DFT results

YAuOSe (P21) | r2SCAN+SOC | spin-orbit-induced spin splitting in the valence band 11 meV | valence-band spin-splitting strength α_v 0.33 eV Å | CB spin splitting 40 meV | spin-splitting coefficient α for conduction electrons 0.49 eV Å